{"compound": "manganese iron fluoride Mn2FeF6", "space_group": "P4_2/mnm", "method": "r²SCAN+U", "net magnetic moment μ [μB per atom]": 0.00}
{"compound": "CoIr2Ga4", "space_group": "R-3m", "method": "r2SCAN meta-GGA", "unscreened Drude plasma energy [eV]": 5.37, "smallest principal value of unscreened ħω_p [eV]": 3.89, "lowest plasmon frequency [eV]": 19.49, "LSPR quality factor −ε′/ε″ (λ = 633 nm)": 0.37, "solar absorptance αs (opaque) [%]": 37, "visible light transmission (VLT) through a 10 nm film [%]": 31}